When an O vacancy (charge +1; the missing O was bonded to 2 In and 1 Ga; nearest metals In at 2.0 Å, Ga at 2.0 Å, In at 2.0 Å, In at 3.5 Å and In at 3.9 Å) in amorphous indium-gallium oxide (2:1 In:Ga) is calculated with r2SCAN (remark: not checked against measurements; a learned potential made the glass; the structure isn't a minimum in HSE06; it may ionize in a larger cell; this form is never the stable one in HSE06), the rms EPR linewidth ΔB_rms (whole pattern, In, Ga and H hyperfine structure) is 262.0 mT, the standard deviation of the full EPR spectrum due to In, Ga and H hyperfine splittings excluding the largest-contributing nucleus is 170.4 mT and the spin delocalization (participation ratio, fraction of the ~180-atom cell) is 0.076.